First-principles data

Q: What does r2SCAN give for LaRhAs (I41md)?
A: The resistivity at 300 K is 83.0 μΩ cm.

Task: estimate the r2SCAN result for LaPdTl (P-62m).
Answer: resistivity at 300 K 71.0 μΩ cm

Q: What does r2SCAN give for HfNi2Si2 (I4/mmm)?
A: The resistivity at 300 K is 12.0 μΩ cm.

Q: What does PBEsol with spin–orbit coupling give for CaAu4Cd2 (I4/mmm)?
A: The resistivity at 300 K is 14.0 μΩ cm.